| Compound | System | Theory | Remark | Result |
|---|---|---|---|---|
| pristine Cu(111) | reaction [C4H7O2]* + HfCl4 → Cl* + [C4H7O2]HfCl3* at a full inhibitor layer of butanoic acid (bound by nPrCOOH → C4H7O2* + ½ H2; 6.1 per nm²), 1.48 nm² cell | r²SCAN+rVV10 | - | Bader charge of the reacting Cu atom at the transition state 0.16 e; Bader charge of the reacting O atom at the transition state -1.29 e; Bader charge of the reacting Hf atom at the transition state 2.58 e; Bader charge of the reacting Cl atom at the transition state -0.64 e |
| pristine W(110) | MoCl5 adsorbed on a full inhibitor layer of phenol (bound by phenol → C6H5O* + ½ H2; 2.7 per nm²), 1.48 nm² cell | transition-state theory on optB88-vdW//r²SCAN+rVV10 | not checked against measurements; with estimated vibrations | Arrhenius activation energy of molecular desorption (400 °C) 1.81 eV; log10 of the rate constant of molecular desorption in s⁻¹ (250 °C) 1.2; log10 of the rate constant of molecular desorption in s⁻¹ (400 °C) 5.1; log10 of the rate constant of molecular desorption in s⁻¹ (550 °C) 7.6 |